First-principles data

r2SCAN+rVV10 + transition-state theory with a kT/h prefactor gives a regular near-interface Si–Si bond in SiO2/Si0.75Ge0.25(001) (Si0.75Ge0.25 pseudomorphic to Si) (1.5 Å into the Si0.75Ge0.25 from interface 1, total charge 0, reaction: Si-Si + HF → Si-F + H-Si) (remark: one path at one site in one model; not checked against measurements) a log10 of the ZPE-corrected reverse rate constant in s⁻¹ at 125 °C of -8.7 and a log10 of the ZPE-corrected reverse rate constant in s⁻¹ at 400 °C of 0.4.